non-crystalline In–Ga–Zn oxide with [In]:[Ga]:[Zn] = 1:3:2, Ga atom (neighbours O at 1.81, 1.83 and 1.84 Å; nearest metal Ga at 2.77 Å; 1.84 Å from the defect) with the most spin in its sphere at an O vacancy (charge +1; the missing O was bonded to 1 In and 2 Ga; nearest metals Ga at 1.8 Å, Ga at 1.8 Å, In at 2.5 Å, Ga at 3.0 Å and Zn at 3.2 Å) by LAK on r²SCAN geometries (remark: a learned potential made the glass; this form is never the stable one in HSE06) => net s spin on the atom (in its PAW sphere) 0.052 electrons, net p spin on the atom (in its PAW sphere) 0.091 electrons, net d spin on the atom (in its PAW sphere) 0.016 electrons
non-crystalline In–Ga–Zn oxide with [In]:[Ga]:[Zn] = 4:1:1, O atom (bonded to 4 In at 2.12 to 2.20 Å), defect-free quenched configuration #1 by r²SCAN with semicore states (remark: such values missed their lab check; a learned potential made the glass) => quadrupole coupling C_Q of ¹⁷O -1.37 MHz
Mo(110) with half a monolayer of O adsorbed at three-fold hollows in a (2×1) pattern, surface Mo atom (bonded to 2 O and 10 Mo, and to Cl of the adsorbate; 1.1 Å below the adsorbate-free surface's top heavy atom) beside reacted HCl (split into Cl (on Mo) and H (on Mo)), θ = 0.89 nm⁻² by r²SCAN on r²SCAN+rVV10 geometries (remark: other products may be lower) => Bader charge of Mo (ground state) 0.74 e, Bader charge of Mo (with the core hole, counting its charge) 0.28 e
reaction Ir(cyclo[C(CHCH3)CHCHCHCH])* → Ir* + cyclo[C(CHCH3)CHCHCHCH]* on Ir(111) precovered with 5.8 O per nm², A = 1.03 nm² by optB88-vdW//rev-vdW-DF2 (remark: this method puts whole depositions too far uphill) => reaction energy (each species adsorbed separately) -0.23 eV
amorphous HfO$_2$ film surface with an areal OH density of 6.7/nm², reaction Hf(NMe2)4 → HfC8H24N4(H)* (in which the surface's O-H bond parts, with what it took from the surface in brackets; Hf(NMe2)4 = tetrakis(dimethylamido)hafnium) at a full inhibitor layer of methoxytrimethylsilane (bound by SiMe3(OMe) + H* → SiC3H9* + CH4O; 2.5 per nm²), at a gas pressure of 10 Pa, in a 1.19 nm² simulation cell by transition-state theory on r²SCAN+rVV10 (remark: not checked against measurements; an unconfirmed saddle; one patch of a glass that a learned potential made; with estimated vibrations) => Arrhenius activation energy of the reaction from the adsorbed state (250 °C) 0.23 eV, log10 of the prefactor of the reaction from the adsorbed state in s⁻¹ (250 °C) 11.2, log10 of the rate constant of the reaction from the adsorbed state in s⁻¹ (250 °C) 9.0, log10 of the forward rate per site in s⁻¹, ignoring the reverse reaction (250 °C) -1.9
yttrium-doped ZrO$_2$, antipolar orthorhombic phase (Pbca), 18.8% of cation sites doped, 4.69% of oxygen sites vacant as compensation, 0 GPa, Zr$_{26}$Y$_6$O$_{61}$ quasirandom supercell, single configuration by r²SCAN+rVV10 (remark: not checked against measurements; the polar phase is strongly distorted; a more distorted form of the stress-free polar phase is lower; the antipolar phase is strongly distorted; a more distorted form of the stress-free antipolar phase is lower) => energy relative to the polar Pca21 phase -10.4 meV per formula unit
non-crystalline In–Ga–Zn oxide with [In]:[Ga]:[Zn] = 5:1:6, Zn atom (bonded to 4 O; 3.88 Å from the defect) at interstitial H (charge -1; as a hydroxyl; nearest metals Zn at 2.4 Å, Zn at 2.5 Å, Zn at 2.5 Å, Ga at 2.7 Å and In at 2.8 Å) by HSE06 on r²SCAN geometries (remark: such values missed their lab check; a learned potential made the glass; it may ionize in a larger cell; metals trap two of the electrons, and in HSE06 such forms are almost never as stable as charge +1; includes a lasting rearrangement of the glass) => quadrupole coupling C_Q of ⁶⁷Zn -28.3 MHz
Cu$_3$Sn (space group P6$_3$/mmc, no. 194) by r²SCAN+SOC (remark: not checked against measurements) => ballistic conductance per area (across the (0001) plane) 0.714 ×10¹⁵ S/m², ballistic conductance per area (across the (10-10) plane) 0.734 ×10¹⁵ S/m², ballistic conductance per area (across the (11-20) plane) 0.753 ×10¹⁵ S/m², ballistic conductance per area (across the (10-11) plane) 0.764 ×10¹⁵ S/m², ballistic conductance per area (mean over all planes) 0.753 ×10¹⁵ S/m²
Cr(CO)$_6$ adsorbed on the clean TiN(100) surface, associative (non-dissociative) adsorption at 0.86 nm⁻² by vdW-DF2 (remark: the same calculation in r2SCAN+rVV10 missed its lab check) => adsorption energy (negative if bound) -0.91 eV
hydrogen interstitial defect in a-Ga-Zn-O, Ga/Zn = 1/2, 156-atom cell, configuration 5 by DD-PBE0 + transition-state theory with r²SCAN prefactors (remark: a learned potential made the glass; the activation energy is too high, to judge by measurements) => log10 of the defect's diffusivity in cm²/s (charge +1, at 100 °C) -20.5, log10 of the defect's diffusivity in cm²/s (charge +1, at 200 °C) -16.6, log10 of the defect's diffusivity in cm²/s (charge +1, at 300 °C) -14.0, log10 of the defect's diffusivity in cm²/s (charge +1, at 400 °C) -12.1
low-density amorphous structure of InGaZnO$_4$ at 5.53 grams per cubic centimetre, Ga atom (bonded to 4 O; 2.48 Å from the defect) at an O vacancy (charge +2; the missing O was bonded to 1 In and 2 Ga; nearest metals In at 2.3 Å, Ga at 2.5 Å, Zn at 2.9 Å, Ga at 3.1 Å and Ga at 3.5 Å) by r2SCAN meta-GGA (remark: not checked against measurements; a learned potential made the glass; without the cell's charged background, about 0.2 eV higher per unit of positive charge; with the core hole its sign may differ) => initial-state Ga 1s binding-energy shift (relative to its element's mean in the defect-free film) 0.18 eV, initial-state Ga 1s binding-energy shift (relative to the same atom without the defect) 0.25 eV
the gas-phase dissociative ionization e⁻ + Ir(MeCp)(CO) → Ir(MeCp)⁺ + CO + 2 e⁻ by ωB97M-V//ωB97X-D3(BJ) (remark: not checked against measurements; a ground state's spin is unsure) => thermochemical threshold energy at 0 K 9.00 eV
fluorinated α-Al$_2$O$_3$(0001) (15.3 bridging F/nm²) with adsorbed WF$_6$, associative (non-dissociative) adsorption at 0.73 nm⁻² by ωB97M-V//r²SCAN+rVV10 (remark: not checked against measurements) => adsorption energy (negative if bound) -0.27 eV
bare Pt(111), Ru atom (in C9H9O3Ru; bonded to 7 C, and to Pt of the surface) of the adsorbed product of the step Ru(dmbd)(CO)3 → C9H9O3Ru* + H* (Ru(dmbd)(CO)3 dissociates at a C-H bond of one of the diene's methyls; dmbd = 2,3-dimethylbutadiene), coverage 0.94 per nm² by RPBE ΔSCF on r²SCAN+rVV10 geometries (remark: not checked against measurements; the program warned about the relaxation's electronic state; the product may have lower forms; less sure for a transition metal in a compound) => core-level Ru 3d5/2 binding-energy shift (relative to Ru bonded to 7 C in gaseous Ru(dmbd)(CO)3, after adding the adsorbate-free surface's work function) -1.17 eV
clean Ag(111), ordered monolayer of the thiol C10H5F17S (R-SH → RS* + ½ H2, R = 1H,1H,2H,2H-perfluorodecyl), 3.47 molecules/nm², 1 per cell by rev-vdW-DF2 (remark: this kind of calculation missed its lab check; without the metal adatoms that real thiolates bind; such tilts were far too large) => tilt of the tails from the surface normal 35 degrees
β-silicon nitride, Si-on-N antisite defect (Si$_{\mathrm{N}}$), charge +2, spin 1/2, on the N site with 3 Si at a mean 1.73 Å, about C1 symmetry, nucleus: N with 3 Si at 1.71 to 1.74 Å, 2.97 Å from the atom with the most spin by DD-PBE0 on HSE06 geometries => isotropic ¹⁴N hyperfine coupling a 12.2 MHz, axial ¹⁴N hyperfine coupling b (A∥ = a + 2b) 3.73 MHz, quadrupole coupling eQVzz/h of ¹⁴N -1.80 MHz, net spin on the atom (in its Voronoi cell) 0.070 electrons
SiGe:B (F-43m, N_B = 2.2×10²⁰ cm⁻³, 0.926% of Ge sites), chemically ordered alloy, periodic neutral impurities, r2SCAN lattice of the undoped host, spin-orbit coupling neglected by TASK on r²SCAN geometries (remark: not checked against measurements) => dopant scattering potential for holes (rms matrix element times cell volume, between states 0.38 Å⁻¹ apart and 0.14 eV from the band edge) 49 eV Å³
clean Co(0001), surface Co atom (bonded to 9 Co, and to Br of the adsorbate; 0.1 Å above the adsorbate-free surface's top heavy atom; one of 3 alike) beside reacted HBr (split into Br (on Co) and H (on Co)), θ = 1.19 nm⁻² by RPBE ΔSCF on r²SCAN+rVV10 geometries (remark: its calibration, in a metal, may not carry over; other products may be lower; about the mean of a spin-split line) => core-level Co 2p3/2 binding energy (from the Fermi level, calibrated to one measured line) 778.09 eV
cleavage of the Si–F bond in Si(SiH$_3$)$_3$–F (a cluster model of halogen-etched silicon) by H$_3$PO$_4$ in aqueous solution, 3 extra explicit H2O, [etchant] = 1 M, associative pathway by ωB97M-V/SMD//B3LYP-D4 (remark: this method missed its lab check; the change with temperature is unreliable) => Gibbs energy barrier at 80 °C (largest rise from the reactants or any minimum reached first) 72.8 kJ/mol, log10 of the Eyring rate per bond in s⁻¹ (80 °C, 1 mol/L of etchant) 2.1, Gibbs energy barrier at 160 °C (largest rise from the reactants or any minimum reached first) 89.5 kJ/mol, log10 of the Eyring rate per bond in s⁻¹ (160 °C, 1 mol/L of etchant) 2.2
wurtzite AlN alloyed with Zn at 8.33% of the metal sites and O at 8.33% of the non-metal sites, cell relaxed to zero stress, single Al$_{44}$Zn$_4$N$_{44}$O$_4$ SQS, all units switched together via the layered hexagonal phase by DFT-LDA (remark: the same calculation in r2SCAN+rVV10 missed its lab check; real films switch at far lower fields) => intrinsic coercive field from the path's steepest slope (forward) 27.8 MV/cm, intrinsic coercive field from the path's steepest slope (backward) 26.7 MV/cm
polar orthorhombic (Pca21) Hf0.5Zr0.5O2 with Gd on 12.5% of the cation sites, Si on 6.25% of the cation sites and compensating vacancies on 3.12% of the O sites, stress-free, one quasi-random Hf13Zr13Gd4Si2O62 cell, lowest unconstrained path found for polarization reversal in 32 formula units by r²SCAN+rVV10 (remark: a more distorted form of the stress-free polar phase is lower; 4f levels left out) => volume per cation site (at the transition state) 34.29 Å³, calculated band gap (at the transition state) 3.97 eV
gas-phase dissociation aniline⁺ → Ph⁺ + NH2 by ωB97M-V//ωB97X-D3(BJ) (remark: not checked against measurements) => dissociation energy at 0 K 4.98 eV
clean Ru(0001), bis(ethylcyclopentadienyl)ruthenium adsorbed on a full inhibitor layer of CF3COOH (bound by CF3COOH → C2O2F3* + ½ H2; 6.3 per nm²), supercell area of 1.57 nm² by r²SCAN+rVV10 => shortest distance from the molecule's H to an inhibitor's F 2.36 Å, height of the precursor's Ru above the undisturbed layer's top heavy atom 3.6 Å, net Bader charge of the adsorbed molecule 0.37 e
amorphous SiO$_2$ film surface with an areal OH density of 4.1/nm², tricarbonyl(1,3-cyclohexadiene)ruthenium adsorbed on a full inhibitor layer of acetic acid (bound by AcOH + OH* → C2H3O2* + H2O; 3.4 per nm²), supercell area of 1.45 nm² by r²SCAN+rVV10 (remark: not checked against measurements; one patch of a glass that a learned potential made; the slab has a lower form) => molecular adsorption energy (negative if bound) -0.73 eV